Calculated properties

Calculations on an ordered monolayer of the amine C12H27N (R-NH2 → RNH2*, R = dodecyl) on bare ZnO(10-10) in the wurtzite structure (2.98 molecules per nm², 1 per cell) with rev-vdW-DF2 (remark: this kind of calculation missed its lab check) yield a monolayer height, measured from the uncoated surface's highest atom to the molecules' highest atom with H omitted of 9.4 Å.
With r2SCAN+rVV10 + harmonic transition-state theory on rescaled r2SCAN geometries and vibrations, we obtain for Ar migration by the interstitial mechanism in TiSi2 (Fddd) (at rest Ar takes a site of Si and pushes that atom out, with a the shortest axis and c the longest, in the fastest direction, along [001], under 1 bar of Ar, as if the solution stayed dilute and no compound formed) (remark: not checked against measurements; the small cell strains the interstitial, raising its energy; the small cell strains the saddle, raising its energy; one saddle of the network is mostly a move of host atoms, with an assumed prefactor; an unconverged hop may be higher; a lower path may have been missed) a log10 P (permeability in atoms/m/s, T = 100 °C) of -112.3, a log10 P (permeability in atoms/m/s, T = 400 °C) of -55.7 and a log10 P (permeability in atoms/m/s, T = 800 °C) of -29.4.